[r2SCAN-D4//ωB97X-D3(BJ)] gas-phase electron-impact dissociative ionization e + SiOI2 → SiI2⁺ + O + 2e (remark: not checked against measurements): reaction threshold energy from thermochemistry at 0 K = 14.10 eV
[r2SCAN-D4//ωB97X-D3(BJ)] gas-phase dissociative ionization e⁻ + GaMe(SiMe3) → Ga(SiMe3)⁺ + CH3 + 2 e⁻ (remark: not checked against measurements): reaction threshold energy from thermochemistry at 0 K = 8.22 eV
[PBE0-D3(BJ)//ωB97X-D3(BJ)] gas-phase dissociative electron attachment e⁻ + Mo(iPrCp) → Mo⁻ + iPrCp (remark: not checked against measurements): reaction threshold energy from thermochemistry at 0 K = 1.79 eV
[r2SCAN-D4//ωB97X-D3(BJ)] the gas-phase dissociative electron attachment e⁻ + Co(MeCp)(CO)2 → Co(CO)2 + MeCp⁻ (remark: not checked against measurements): reaction threshold energy from thermochemistry at 0 K = 2.25 eV
[PBE0-D3(BJ)//ωB97X-D3(BJ)] gas-phase reaction e + ZrH4 → ZrH3 + H⁺ + 2e (remark: not checked against measurements): reaction threshold energy from thermochemistry at 0 K = 16.57 eV
[r2SCAN-D4//ωB97X-D3(BJ)] the gas-phase dissociative ionization e⁻ + GeCl3(SMe) → GeCl2(SMe)⁺ + Cl + 2 e⁻ (remark: not checked against measurements): reaction threshold energy from thermochemistry at 0 K = 11.39 eV
[r2SCAN-D4//ωB97X-D3(BJ)] the gas-phase dissociative electron attachment e⁻ + SnCl(OMe) → Sn(OMe)⁻ + Cl (remark: not checked against measurements): reaction threshold energy from thermochemistry at 0 K = 3.15 eV
[PBE0-D3(BJ)//ωB97X-D3(BJ)] the gas-phase dissociative ionization e⁻ + MoCl4(PMe3) → MoCl3(PMe3) + Cl⁺ + 2 e⁻ (remark: not checked against measurements; a ground state's spin is unsure): reaction threshold energy from thermochemistry at 0 K = 16.36 eV
[CCSD(T)//ωB97X-D3(BJ)] gas-phase DI process e⁻ + SnCl2(CO) → 2e⁻ + SnCl2⁺ + CO (remark: not checked against measurements): reaction threshold energy from thermochemistry at 0 K = 10.16 eV
[PBE0-D3(BJ)//ωB97X-D3(BJ)] gas-phase dissociative electron attachment e⁻ + NMe2Pr → CH3NCH2CH2CH3 + CH3⁻, parent molecule: N,N-dimethylpropylamine (remark: not checked against measurements): reaction threshold energy from thermochemistry at 0 K = 3.19 eV
[CCSD(T)//ωB97X-D3(BJ)] the gas-phase dissociative electron attachment e⁻ + WO2I2 → WO2I + I⁻ (remark: not checked against measurements; some of this molecule's thresholds have a large triples correction): reaction threshold energy from thermochemistry at 0 K = 0.25 eV
[r2SCAN-D4//ωB97X-D3(BJ)] gas-phase dissociative ionization e⁻ + GaMe(iPr) → GaMe⁺ + iPr + 2 e⁻ (remark: not checked against measurements): reaction threshold energy from thermochemistry at 0 K = 8.73 eV